Sc3Se2S2 in C2/m, biaxially strained by +3% in the (001) plane by r²SCAN -> longest distance from S to its first shell of neighbours 2.684 Å, strain normal to the (001) plane -1.377 %